First-principles data

orthorhombic ordered Ga₀.₂Al₀.₈P₀.₄As₀.₆ (Imm2) was studied in DFT (PBEsol), where its calculated energy gap equals 1.3 eV.
Within r2SCAN meta-GGA, a silicon dopant on a nitrogen site (SiN) (site 2 of 4) in triclinic In₃N₂P (P1) (sublattice concentration 1/16) (remark: doubtful: the cells may differ in a second way, such as a distortion that only some of them made, so their differences needn't come from the stated change) is found to have a doped-site bond distance d_avg, averaged over the 4 nearest neighbours of 2.541 Å.
Within r2SCAN+D3(BJ)-ATM, the (11-20) surface of YScCS (R3m) (3.6 Å film) is found to have an E_vac − E_VBM of 3.6 eV.
Within MACE-MPA-0+D3(BJ) (machine-learned potential), monoclinic HfSn₂S₆ (C2/m) is found to have a wavenumber of the lowest-lying optical phonon at the Brillouin zone centre (negative if imaginary) of 44.54 1/cm.
A neutral Si vacancy in SrIr2Si2 (I4/mmm) (45-atom cell, from the pure elements) was studied in r2SCAN meta-GGA, where its defect formation enthalpy ΔHf equals 3.4 eV.
Within DFT (PBEsol), monoclinic TiWO₄ (C2/m) is found to have an average volume per atom of 12 Å3/atom.
Within WC, the (110) facet of monoclinic Pb₃SSeTe (P2₁/m) (7.7 Å thick film) is found to have an E_vac − E_VBM of 4.6 eV.
Within HISS, the (010) facet of orthorhombic WSi₂C₃ (Imm2) (9.6 Å thick film) is found to have a D(E) averaged from about 0.2 eV below to about 0.2 eV above EF of 0.148 states/eV per atom.
The (112̄0) facet of trigonal Ni₂AuInSb (P3m1) (4.2 Å thick film) was studied in r2SCAN meta-GGA (remark: doubtful), where its D(E) averaged from about 0.2 eV below to about 0.2 eV above EF equals 0.791 states/eV per atom.
The (100) facet of inverse perovskite Sr₃GeO (Pnma) (10.6 Å thick film) was studied in DFT (PBEsol), where its EA equals 1.9 eV.
A neutral native scandium interstitial (Scᵢ) in rhombohedral Sc₃Ag₃InSe₈ (R3̄m) (calculated in a cell of 30 atoms) was studied in r2SCAN meta-GGA, where its D(E) averaged from about 0.4 eV below to about 0.4 eV above EF equals 0.154 states/eV per atom.
Within r2SCAN+D3(BJ)-ATM, tetragonal RuPt (P4/nmm) is found to have a formation enthalpy of 0.0 eV atom⁻¹.
The (112̄0) facet of trigonal Ni₂AuSn₂ (P3m1) (6.4 Å thick film) was studied in r2SCAN+rVV10 (remark: doubtful), where its D(E) averaged from about 0.2 eV below to about 0.2 eV above EF equals 0.586 states/eV per atom.
Within vdW-DF2, the (11-20) surface of Cd2ZnS2Te (P3m1) (8.3 Å film) is found to have an E_vac − E_VBM of 5.7 eV.
Within DFT (PBEsol), monoclinic Cs₂Ge₃Te₅ (C2/m) (remark: without LO-TO splitting) is found to have a highest optical phonon frequency at Γ of 200 1/cm.
Within PET-OMat-S (machine-learned potential), trigonal Fe₄Ir₇Ni (P3̄m1) is found to have a modulus of rigidity (Hill average) of 159.8 GPa, a VRH-averaged elastic modulus E of 355.9 GPa, an elastic stiffness constant C11 of 387.8 GPa, an elastic stiffness constant C12 of 20.92 GPa, an elastic stiffness constant C13 of 33.54 GPa and an elastic stiffness constant C33 of 431.7 GPa.
Within WC, a neutral In vacancy in YSc2InN (P4/mmm) (30-atom cell) is found to have a D(E) averaged from about 0.4 eV below to about 0.4 eV above EF of 0.679 states/eV per atom.
The (101) facet of tetragonal Hf₅PtZn₄ (P4/mmm) (12.9 Å thick film) was studied in DFT (PBEsol), where its surface energy equals 2.0 J/m2.
Zn substituting for Fe in Sr3Fe2GaO9 (P-3m1) (1 in 6) was studied in r2SCAN meta-GGA, where its D(E) averaged from about 0.4 eV below to about 0.4 eV above EF equals 0.157 states/eV per atom, its net spin magnetization integrated over the cell equals 15.08 μ_B and its largest atomic spin magnetic moment equals 2.559 μ_B.
monoclinic SrRuP₂O₈ (C2/m) was studied in r2SCAN+D3(BJ)-ATM, where its largest atomic spin magnetic moment equals 1.246 μ_B.
Within DFT-LDA, an aluminum dopant on a tin site (AlSn) in cubic FrSnBr₃ (Pm3̄m) (25% Al-doped) (remark: doubtful) is found to have a net spin magnetization integrated over the cell of 0.003 μ_B and a largest atomic spin magnetic moment of 0.001 μ_B.
Within DFT (PBEsol), monoclinic Ag₂GeS₃ (Cc) is found to have a formation enthalpy of -0.2 eV atom⁻¹. When Ag2GeS3 (Cmc21) is measured, the formation enthalpy is -198 kJ/mol (298 K, EMF).
A neutral missing scandium atom (VSc) (next to 2 S and 2 Zn) in orthorhombic Sc₄ZnS₂ (Cmcm) (calculated in a cell of 28 atoms) was studied in r2SCAN meta-GGA, where its D(E) averaged from about 0.4 eV below to about 0.4 eV above EF equals 0.637 states/eV per atom.
Mg6TeSe5 (C2/m) was studied in r2SCAN meta-GGA (remark: doubtful), where its hole effective mass mh* harmonically averaged over directions equals 0.661 m_0.